{"compound": "iron-doped HfO₂ in the polar Pca2_1 phase, Fe on 6.25% of cation sites with compensating V_O on 1.56% of O sites", "system": "no applied stress, one SQS realization with cell contents Hf₃₀Fe₂O₆₃", "method": "r²SCAN+rVV10", "mean Born charge of iron [e]": 3.65, "mean Born charge of hafnium [e]": 5.20, "mean Born charge of oxygen [e]": -2.59}
{"compound": "lone Ru adatom at an A-type step edge on the Ru(0001) surface", "method": "DFT (PBEsol)", "remark": "the same calculation in r2SCAN+rVV10 missed its lab check on barriers", "Ed on the upper terrace (hop mechanism) [eV]": 0.681, "ledge diffusion barrier, hopping at the foot of the step [eV]": 1.250, "Ea for step descent by hopping (initial state at the upper step edge) [eV]": 1.083, "step-edge (Ehrlich–Schwoebel) barrier for interlayer hopping, descent saddle minus terrace saddle [eV]": 0.518, "interlayer diffusion barrier by the exchange (push-out) mechanism, from the upper step edge [eV]": 0.596, "additional step-edge barrier for exchange descent, taken as descent saddle energy minus terrace saddle energy [eV]": 0.031}
{"compound": "formation of 2 nitrogen adatoms from adsorbed N₂ on silicon-terminated tetragonal WSi₂(112)", "method": "optB88-vdW//rev-vdW-DF2", "remark": "the same calculation in rev-vdW-DF2 missed its lab check; the surface itself rearranges", "intrinsic activation energy of the surface step, from the adsorbed reactant [eV]": 1.06, "ETS relative to the gas-phase reactant [eV]": 0.89}
{"compound": "hydroxylated monoclinic ZrO2(-111), with 4.5 bridging OH per nm²", "system": "reaction C2H5O* → C2H4 + O* + H* at a full inhibitor layer of ethanol (bound by EtOH + OH* → C2H5O* + H2O; 4.5 per nm²), 1.33 nm² cell", "method": "transition-state theory on r²SCAN+rVV10", "remark": "this method missed its lab check on layers' densities and losses", "log10 of the site-normalised net rate (s⁻¹) at 150 °C, parallel reactions not considered": -6.8, "log10 of the site-normalised net rate (s⁻¹) at 250 °C, parallel reactions not considered": -3.0, "log10 of the site-normalised net rate (s⁻¹) at 350 °C, parallel reactions not considered": -0.5, "log10 of the site-normalised net rate (s⁻¹) at 450 °C, parallel reactions not considered": 1.4}
{"compound": "tetragonal (P42/nmc) ZrO2 with La on 6.25% of the cation sites and W on 3.12% of the cation sites", "system": "stress-free, one quasi-random Zr29La2WO64 cell", "method": "r²SCAN+rVV10", "mean Bader charge on La atoms [e]": 2.16, "mean Bader charge on Zr atoms [e]": 2.69, "mean Bader charge on W atoms [e]": 3.10, "mean Bader charge on O atoms [e]": -1.34}
{"compound": "amorphous Ga-Zn-O with Ga:Zn = 5:1", "system": "O atom (bonded to 3 Ga; 3.45 Å from the defect) at interstitial H (charge -1; as a hydroxyl; nearest metals Ga at 2.6 Å, Zn at 2.7 Å, Ga at 3.1 Å, Ga at 3.2 Å and Ga at 3.3 Å)", "method": "DFT (r2SCAN)", "remark": "such values missed their lab check; a learned potential made the glass; metals trap two of the electrons, and in HSE06 such forms are almost never as stable as charge +1; includes a lasting rearrangement of the glass", "oxygen-17 quadrupolar coupling C_Q [MHz]": 5.53, "EFG tensor asymmetry": 0.05}
{"compound": "gaseous GeH3(NEtMe)⁺", "system": "doublet, cation of: (ethylmethylamino)germane", "method": "ωB97X-D3(BJ)", "energy of zero-point vibrations [eV]": 3.653}
{"compound": "OH-terminated amorphous SiO₂ (4.1 OH nm⁻²)", "system": "reaction O-[C3H9Si]* + WCl5 → O-WCl4* + [C3H9Si]Cl at a full inhibitor layer of (dimethylamino)trimethylsilane (bound by SiMe3(NMe2) + H* → SiC3H9* + C2H7N; 2.8 per nm²), less one molecule per cell,, surface cell area 1.45 nm²", "method": "HSE06-D3(BJ)//r²SCAN+rVV10", "remark": "not checked against measurements; one patch of a glass that a learned potential made; the slab has a lower form", "ΔE, separated reactants → adsorbed products [eV]": -0.64, "E(separated products) − E(separated reactants) [eV]": -0.22}
{"compound": "the gas-phase reaction HfCl3(NMe2) → HfCl3 + NMe2", "method": "PBE0-D3(BJ)", "remark": "not checked against measurements", "enthalpy of bond dissociation at 298 K [kJ/mol]": 389.1, "reaction entropy at 298 K and 1 bar [J/(mol K)]": 177}
{"compound": "reaction H2O* + O* → 2 OH* on Al-terminated θ-CuAl2(001)", "method": "optB88-vdW//rev-vdW-DF2", "remark": "not checked against measurements", "ΔE_rxn (species adsorbed separately) [eV]": -0.25}
{"compound": "fluorinated ZnO(101̄0) (wurtzite, rearranged, with F) + 6.0 adsorbed HF per nm²", "system": "removal of one surface atom as ZnF2(g), 1.34 nm² supercell", "method": "HSE06//r²SCAN+rVV10", "remark": "not checked against measurements; a rebuilt layer, which a real surface needn't reach; an upper bound", "energy cost of removal at the easiest site found, with any ligands abstracted from the surface [eV]": 2.77}
{"compound": "ZnO (P63mc) with Ga on 2.78% of the Zn sites (1.2×10²¹ cm⁻³)", "system": "periodic array of neutral dopants, at the undoped r2SCAN lattice, no spin-orbit coupling", "method": "DFT (r2SCAN)", "remark": "not checked against measurements", "ΔEV on doping (host-core aligned) [eV]": -0.029, "Bloch character retained by the valence band edge [%]": 92, "projection of the VBM state onto Ga [%]": 0.1, "CBM shift upon doping, with host-core alignment [eV]": -0.094, "band-unfolding weight of the CBM state [%]": 99, "CBM weight on Ga [%]": 2.4}